Calculated properties

DFT (r2SCAN) run on Mg3Ag2In3 in R32 finished: formation energy per atom = -0.1 eV per atom
DFT (r2SCAN) run on LiCuUS3 in Cmcm finished: formation energy per atom = -1.4 eV per atom
r²SCAN+rVV10 run on Cs5HI4 in I4 finished: formation energy per atom = -1.4 eV per atom
DFT (r2SCAN) run on C14 Laves phase Tc2Dy finished: formation energy per atom = -0.2 eV per atom
DFT (r2SCAN) run on V12MoAl3 in Pmmm finished: formation energy per atom = -0.1 eV per atom
r²SCAN+rVV10 run on Fr4TiSe4 in I-42m finished: formation energy per atom = -1.4 eV per atom
DFT (r2SCAN) run on Ga3CuTi5 in No. 193 finished: formation energy per atom = -0.4 eV per atom
r²SCAN+U run on Ag2Co3(P2O7)2 in P-1 finished: formation energy per atom = -2.0 eV per atom
r²SCAN+rVV10 run on C4H4O3N2 in No. 2 finished: formation energy per atom = -0.6 eV per atom
DFT (r2SCAN) run on NbLiSeS in No. 164 finished: formation energy per atom = -1.4 eV per atom
DFT (r2SCAN) run on FeZr3 in No. 62 finished: formation energy per atom = 0.0 eV per atom
DFT (r2SCAN) run on Ag2Au2In in C2/m finished: formation energy per atom = -0.1 eV per atom